Simulation summary

Calculations on La4Cu3S4O4 (Fmm2) with r2SCAN+rVV10 yield a density of states within about 0.4 eV of the Fermi level of 0.416 states/eV per atom.
With r²SCAN, we obtain for neutral Au_Ni in Sc-Ni-Au compound ScNi2Au (P4/mmm) (32 atoms/cell) a density of states within about 0.4 eV of the Fermi level of 0.431 states/eV per atom.